Calculated properties

* PtSi4 (space group No. 125), Si_Pt (q = 0), 40-atom supercell, Si-rich conditions: DFT-r2SCAN (remark: doubtful: it includes the strain energy of another functional's geometry) formation enthalpy 3.42 eV